Task: estimate the PBEsol+DMFT result for CoS (P4/nmm, No. 129).
Answer: largest paramagnetic-state d-shell local moment at long times 0.280 μB, instantaneous d-shell moment (maximum over sites) 1.503 μB and mass enhancement m*/m 1.442